Simulation summary

compound; space group; case; functional; theoretical band gap [eV]
CuNi2Ta; I-4m2, no. 119; -; DFT (PBEsol); 0.00
pyrite-type CdO2; -; (110) in-plane biaxial strain of -3.6%, no out-of-plane cell relaxation; r²SCANh+SOC; 3.00